Simulation summary

crystal  space group  theory  result
Al2Au2Cu  Pmmn  r²SCAN  reflectance (λ = 450 nm) 42 %; reflectance (λ = 550 nm) 61 %; reflectance (λ = 633 nm) 77 %; reflectance (λ = 650 nm) 80 %
Ga2Ni  I4/mmm  r²SCAN  Ni 3d PDOS per atom integrated over occupied states 8.9; mean energy of the filled nickel 3d states measured from the Fermi level -2.30 eV; Ga 4s PDOS per atom integrated over occupied states 1.1; mean energy of the filled gallium 4s states measured from the Fermi level -6.79 eV; Ga 4p PDOS per atom integrated over occupied states 2.1; mean energy of the filled gallium 4p states measured from the Fermi level -3.88 eV
BaGa2GeO6  C2/c  r²SCAN  minimum germanium–oxygen bond distance d_min 1.73 angstrom; minimum gallium–oxygen bond distance d_min 1.84 angstrom; minimum barium–oxygen bond distance d_min 2.59 angstrom
La3NbO7  Cmcm  r²SCAN  second-order elastic constant C11 259 GPa; second-order elastic constant C12 95.3 GPa; second-order elastic constant C13 117 GPa; second-order elastic constant C22 174 GPa; second-order elastic constant C23 51.3 GPa; second-order elastic constant C33 251 GPa
Au3Ba3In8  C2/m  r²SCAN  free-carrier plasma frequency 3.03 eV; root mean square (RMS) electron velocity on the Fermi surface 4.49 ×10⁵ m/s; figure of merit ρ0λ 26.7 ×10⁻¹⁶ Ω m²; lowest Drude plasma frequency 2.40 eV; maximum plasma energy ħω_p 3.88 eV; resistivity × MFP along the best axis 17.2 ×10⁻¹⁶ Ω m²
Cu3IrLa2Sn4  P-4m2  r²SCAN  electric field gradient (EFG) Vzz at lanthanum nuclei -2.89 ×10²¹ V/m²; La quadrupolar asymmetry parameter ηQ 0.06; magnitude of e²qQ/h at the La site 14.4 MHz; highest ν_NQR(La) 3.08 MHz
CuO3Se  Pbca  r²SCAN  minimum selenium–oxygen bond distance d_min 1.69 angstrom; minimum copper–oxygen bond distance d_min 1.95 angstrom
C4Cl17Gd10  P-1  r²SCAN+rVV10  K/μ 2.29; longitudinal speed of sound 3.13 km s⁻¹; speed of sound (transverse waves) 1.64 km s⁻¹; mean sound velocity vm 1.84 km s⁻¹; θD 187 K; minimum lattice thermal conductivity 0.42 W/(m·K)